Computed values

crystal & case & functional & remark & electron barrier height for polarization directed away from the interface [eV] & E$_C$ − E$_F$ at the interface that the polarisation points towards [eV] & hole barrier height for polarization directed away from the interface [eV] & hole barrier height for polarization directed toward the interface [eV] \\
\hline
polar Pca2_1 Hf$_{0.5}$Zr$_{0.5}$O$_2$(001) slab between the (110) faces of two molybdenum electrodes shorted together & abrupt-interface single-domain slab with 8 cation planes, ordered cation arrangement, film lattice imposed in plane on bcc Mo, zero of polarization at cubic fluorite, 1/2 F inserted at the top interface per topmost cation, P toward the top electrode & TASK on r²SCAN+rVV10 geometries & the same calculation in HSE06 missed its lab check & 1.98 & 2.09 & 3.35 & 3.23 \\